Simulation summary

Calculations on GaAlN2 (space group P3m1) with PW91 (remark: doubtful: it includes the strain energy of another functional's geometry) yield a relative energy E_rel (reference: Pmn21 structure) of 3.53 meV atom⁻¹.